Simulation summary

With DFT-HSE06, we obtain for a (010)-oriented film of Ir5Mn (thickness ≈ 11 Å, Pt substituted for the outermost Ir) a magnetization M of 0.6 Bohr magnetons per atom.